DFT results

1. In4TeSe2S, 2D slab: revPBE+D3(BJ) (remark: doubtful) ionisation energy 5.58 eV
2. gallium monosulfide, iron at the gallium position in a sheet, 1 in 18: DFT (PBE) (remark: doubtful) ionisation energy 5.62 eV
3. Si2P2S (Cmc21), (010) surface, 12.5 Å film: DFT (PBEsol) ionisation energy 5.59 eV
4. Bi3SbO2S4, 2D slab: HSE06+D3(BJ) (remark: doubtful) ionisation energy 5.98 eV